{"formula": "hydroxylated monoclinic ZrO2 (-111) facet with 4.5 μ-OH groups per nm²", "case": "Zr atom (bonded to 4 N, and to 2 O of the surface) of intact adsorbed Zr(NMe2)4, surface coverage 0.75 nm⁻²", "xc": "PBEsol ΔSCF on r2SCAN+rVV10 geometries", "remark": "not checked against measurements; a bond of the surface opens; less sure for a transition metal in a compound", "core-level binding-energy shift of Zr 3d5/2 with respect to Zr bonded to 4 N in Zr(NMe2)4 vapor [eV]": 0.32}
{"formula": "germanium (100) surface in the 2×1 reconstruction with one hydrogen atom bonded to each dimer atom", "case": "Zr atom (in C9H17N2Zr; bonded to 2 N and 5 C, and to Ge of the surface) of the adsorbed product of the step Ge-H* + ZrCp(NMe2)3 → Ge-Zr(C5H5)(NMe2)2* + HNMe2, surface coverage 0.78 nm⁻²", "xc": "r2SCAN ΔSCF on r2SCAN+rVV10 geometries", "remark": "not checked against measurements; the product may have lower forms; less sure for a transition metal in a compound", "zirconium 3d5/2 core-level binding-energy shift relative to gas-phase CpZr(NMe2)3 Zr bonded to 3 N and 5 C [eV]": -0.30, "initial-state part of the Zr 3d5/2 shift (relative to Zr bonded to 3 N and 5 C in gaseous ZrCp(NMe2)3) [eV]": 1.26, "final-state (screening) part of the Zr 3d5/2 shift (relative to Zr bonded to 3 N and 5 C in gaseous ZrCp(NMe2)3) [eV]": -1.56}